Task: estimate the DFT-r2SCAN result for Ce3Pa2PuN6 in C2/m.
Answer: calculated E$_{gap}$ 0.00 eV

Task: estimate the DFT-r2SCAN result for Ti$_2$MnFe intermetallic in Fm$\bar{3}$m.
Answer: absorption cross section per particle volume (C$_{abs}$/V) for a small sphere immersed in water, 400 to 700 nm 14 μm²/μm³ and absorption cross section per particle volume (C$_{abs}$/V) for a small sphere immersed in water, 700 to 1350 nm 7.4 μm²/μm³

Task: estimate the DFT-r2SCAN result for Hf$_6$CrGa$_2$ intermetallic in P$\bar{6}$2m.
Answer: magnetic moment 0.00 μ_B/atom

Q: What does DFT-r2SCAN give for the actinium niobium oxide AcNbO$_4$ in I4$_1$/a?
A: The electron DOS effective mass is 11 m_0, the effective density of states for electrons at room temperature is 8.9e+20 per cm³, the CB1–CB2 separation is 0.00 eV, the effective hole mass is 3.3 m_0, the hole density-of-states effective mass is 12 m_0 and the valence band effective density of states N$_v$ at room temperature is 1.1e+21 per cm³.

Task: estimate the DFT-r2SCAN result for La2Pt4Zn5 in Fmmm.
Answer: N(E$_F$) 0.37 per eV per atom

Task: estimate the DFT-r2SCAN result for the platinum arsenide Pt$_2$As in P6$_3$/mmc.
Answer: imaginary dielectric function ε$_2$ (interband only) at 0.5 eV 29, imaginary dielectric function ε$_2$ (interband only) at 0.75 eV 39, imaginary dielectric function ε$_2$ (interband only) at 1 eV 60, imaginary dielectric function ε$_2$ (interband only) at 1.25 eV 54, imaginary dielectric function ε$_2$ (interband only) at 1.5 eV 35 and imaginary dielectric function ε$_2$ (interband only) at 2 eV 23

Task: estimate the DFT-r2SCAN result for Ti3Rh4As4 in Pm.
Answer: shortest Rh–As distance 2.39 Å and shortest Ti–As distance 2.57 Å

Task: estimate the r²SCAN+rVV10 result for the cesium iron sulfide CsFe$_2$S$_3$ in Cmcm.
Answer: effective hole mass along the crystallographic c axis 3.6 m_0, a-axis hole mass m$_h$,a 11 m_0 and effective mass of holes in the b direction 20 m_0

Task: estimate the DFT-r2SCAN result for the potassium manganese chromium sulfide K$_2$MnCr$_2$S$_6$ in C2/m.
Answer: Mn NQCC (absolute value) 7.60 MHz, highest-frequency Mn NQR line 2.22 MHz, Cr-site V$_{zz}$ 0.95 ×10²¹ V/m², electric field gradient asymmetry η at the chromium nucleus 0.18, Cr NQCC (absolute value) 3.45 MHz and highest-frequency Cr NQR line 1.73 MHz

Q: What does r²SCAN+U give for the zinc chromium vanadium oxide ZnCrVO$_4$ in Imma?
A: The magnetisation μ$_{0M}$ is 0.16 T.

Task: estimate the DFT-r2SCAN result for In$_3$S$_3$Se in I$\bar{4}$3m.
Answer: absorption cross section per particle volume (C$_{abs}$/V) for a small sphere immersed in water, 400 to 700 nm 3.0 μm²/μm³ and absorption cross section per particle volume (C$_{abs}$/V) for a small sphere immersed in water, 700 to 1350 nm 15 μm²/μm³

Q: What does DFT-r2SCAN give for BaY$_2$In$_3$ intermetallic in P4/mmm?
A: The shortest Y–In distance is 3.24 Å and the shortest Ba–In distance is 3.68 Å.